Calculated properties

formula & symmetry & case & method & remark & result \\
\hline
tetragonal PdWTiHf & #99 & - & PBEsol+DMFT & - & max. long-lived d moment (PM state) 0.073 μB; maximum short-time (τ = 0) d-shell moment 1.603 μB; mass enhancement factor 1.056 \\
trigonal TiHf$_{2}$S$_{6}$ & #164 & under biaxial strain of -1% in the (0001) plane & PBEsol+DMFT & - & max. long-lived d moment (PM state) 0.040 μB; maximum short-time (τ = 0) d-shell moment 1.425 μB \\
trigonal In$_{3}$Fe$_{2}$ & #164 & - & PBEsol+DMFT & - & max. long-lived d moment (PM state) 1.938 μB; maximum short-time (τ = 0) d-shell moment 2.367 μB; mass enhancement factor 5.316 \\
tetragonal GaRuSr$_{2}$N & #123 & - & PBEsol+DMFT & - & max. long-lived d moment (PM state) 0.106 μB; maximum short-time (τ = 0) d-shell moment 1.508 μB; mass enhancement factor 1.081 \\
tetragonal Hg$_{2}$NiCo & #123 & - & PBEsol+DMFT & not the ground state & max. long-lived d moment (PM state) 1.184 μB; maximum short-time (τ = 0) d-shell moment 1.656 μB; mass enhancement factor 3.874 \\
HfMo4Se10 & P-3m1 & on the lattice of HfSn4Se10 & PBEsol+DMFT & - & max. long-lived d moment (PM state) 1.487 μB; maximum short-time (τ = 0) d-shell moment 2.293 μB; mass enhancement factor 2.619 \\
SrNiGaGe2 & I4mm & - & PBEsol+DMFT & - & max. long-lived d moment (PM state) 0.025 μB; maximum short-time (τ = 0) d-shell moment 0.966 μB; mass enhancement factor 1.079 \\
tetragonal copper nitroprusside (CuFeC$_{5}$N$_{6}$O) & - & under biaxial strain of -2.4% in the (001) plane & PBEsol+DMFT & - & max. long-lived d moment (PM state) 0.702 μB; maximum short-time (τ = 0) d-shell moment 1.521 μB \\
cubic Fe$_{3}$W & #221 & - & PBEsol+DMFT & - & max. long-lived d moment (PM state) 0.634 μB; maximum short-time (τ = 0) d-shell moment 1.891 μB; mass enhancement factor 1.879 \\
trigonal In$_{3}$Ni$_{2}$ & #164 & - & PBEsol+DMFT & - & max. long-lived d moment (PM state) 0.039 μB; maximum short-time (τ = 0) d-shell moment 0.953 μB; mass enhancement factor 1.212 \\
cubic CoMgSb & #216 & - & PBEsol+DMFT & - & max. long-lived d moment (PM state) 0.331 μB; maximum short-time (τ = 0) d-shell moment 1.349 μB; mass enhancement factor 1.538 \\
rhombohedral dimolybdenum nitride & #166 & external pressure of 8 GPa & PBEsol+DMFT & - & max. long-lived d moment (PM state) 0.114 μB; maximum short-time (τ = 0) d-shell moment 1.735 μB; mass enhancement factor 1.131 \\
tetragonal IrRu$_{2}$MnV$_{2}$ & #139 & - & PBEsol+DMFT & not the ground state & max. long-lived d moment (PM state) 3.685 μB; maximum short-time (τ = 0) d-shell moment 3.828 μB \\
monoclinic vanadium tetraphosphide & #15 & under biaxial strain of -0.8% in the (100) plane & PBEsol+DMFT & - & max. long-lived d moment (PM state) 0.570 μB; maximum short-time (τ = 0) d-shell moment 1.948 μB; mass enhancement factor 1.565 \\
ZrRu4Si3 & P4/mmm & on the lattice of ZrRu4Al3 & PBEsol+DMFT & - & max. long-lived d moment (PM state) 0.058 μB; maximum short-time (τ = 0) d-shell moment 1.444 μB; mass enhancement factor 1.089 \\
tetragonal Nb$_{2}$HfN & #129 & - & PBEsol+DMFT & - & max. long-lived d moment (PM state) 0.184 μB; maximum short-time (τ = 0) d-shell moment 1.737 μB; mass enhancement factor 1.103 \\
tetragonal Nb$_{2}$V & #139 & in the VW$_{2}$ lattice & PBEsol+DMFT & - & max. long-lived d moment (PM state) 0.310 μB; maximum short-time (τ = 0) d-shell moment 1.858 μB; mass enhancement factor 1.199 \\
rhombohedral Sn$_{2}$MoS$_{6}$ & #148 & - & PBEsol+DMFT & - & max. long-lived d moment (PM state) 0.312 μB; maximum short-time (τ = 0) d-shell moment 1.861 μB; mass enhancement factor 1.169 \\
hexagonal Ir$_{3}$Ru$_{3}$W$_{2}$ & #187 & - & PBEsol+DMFT & - & max. long-lived d moment (PM state) 0.059 μB; maximum short-time (τ = 0) d-shell moment 1.530 μB; mass enhancement factor 1.079 \\
ZrVI6 & P-31m & - & PBEsol+DMFT & not the ground state & max. long-lived d moment (PM state) 3.002 μB; maximum short-time (τ = 0) d-shell moment 3.145 μB \\
orthorhombic GaVHf & #74 & - & PBEsol+DMFT & - & max. long-lived d moment (PM state) 0.390 μB; maximum short-time (τ = 0) d-shell moment 1.938 μB; mass enhancement factor 1.240 \\
orthorhombic Ni$_{2}$Sc$_{2}$Si & #71 & - & PBEsol+DMFT & - & max. long-lived d moment (PM state) 0.034 μB; maximum short-time (τ = 0) d-shell moment 0.990 μB; mass enhancement factor 1.065 \\
monoclinic VHfSi$_{2}$O$_{7}$ & #5 & - & PBEsol+DMFT & - & max. long-lived d moment (PM state) 2.942 μB; maximum short-time (τ = 0) d-shell moment 3.004 μB \\
orthorhombic Al$_{2}$Ru & #70 & under biaxial strain of -1% in the (100) plane & PBEsol+DMFT & - & max. long-lived d moment (PM state) 0.000 μB; maximum short-time (τ = 0) d-shell moment 1.397 μB \\
monoclinic NbSe$_{3}$S$_{8}$ & #5 & - & PBEsol+DMFT & - & max. long-lived d moment (PM state) 0.441 μB; maximum short-time (τ = 0) d-shell moment 1.733 μB; mass enhancement factor 1.238 \\
Fe4RuIrAl6 & I4/mmm & - & PBEsol+DMFT & - & max. long-lived d moment (PM state) 0.695 μB; maximum short-time (τ = 0) d-shell moment 1.775 μB; mass enhancement factor 1.772 \\
orthorhombic chromium monocarbide & #63 & - & PBEsol+DMFT & - & max. long-lived d moment (PM state) 0.160 μB; maximum short-time (τ = 0) d-shell moment 1.827 μB; mass enhancement factor 1.189 \\
tetragonal RhFeZr$_{2}$ & #123 & - & PBEsol+DMFT & - & max. long-lived d moment (PM state) 0.743 μB; maximum short-time (τ = 0) d-shell moment 1.831 μB; mass enhancement factor 1.754 \\
L12 Mn$_{3}$Ge & - & uniaxial strain ε = +1.2% along [001] & PBEsol+DMFT & - & max. long-lived d moment (PM state) 2.891 μB; maximum short-time (τ = 0) d-shell moment 3.235 μB \\
Fe & Fm-3m & - & PBEsol+DMFT & - & max. long-lived d moment (PM state) 0.618 μB; maximum short-time (τ = 0) d-shell moment 1.918 μB; mass enhancement factor 1.897 \\
orthorhombic GaMn & #63 & under +2.4% shear between [100] and [010] & PBEsol+DMFT & - & max. long-lived d moment (PM state) 3.134 μB; maximum short-time (τ = 0) d-shell moment 3.381 μB \\
tetragonal MnSr$_{2}$O$_{2}$Cl$_{2}$ & #139 & - & PBEsol+DMFT & - & max. long-lived d moment (PM state) 4.790 μB; maximum short-time (τ = 0) d-shell moment 4.811 μB \\